r2SCAN on HSE06 geometries run on A-type La2O3, N_O–Al_La center, charge 0, spin 1/2, on the O site with 6 La at a mean 2.73 Å, about Cs symmetry, nucleus: La with 6 O at 2.39 to 2.74 Å and 1 N at 2.43 Å, 2.43 Å from the atom with the most spin (remark: this charge is never the stable one; the isotropic part lacks core polarization) finished: isotropic HFCC for lanthanum-139 = 290 MHz, b(¹³⁹La) (A∥ = a_iso + 2b) = 63.1 MHz